When O on Cl's site in alpha-BeCl2 [Ibam] (in the growth that favours it most) is calculated with r2SCAN+rVV10 with HSE06 band edges, the midgap formation energy is 1.89 eV. When O on N's site next to Sc on Al's site in wurtzite AlN [P63mc] is calculated with r²SCAN, the (+/0) charge transition level above the VBM is 4.20 eV and the acceptor ionization energy (0/−) is 4.71 eV.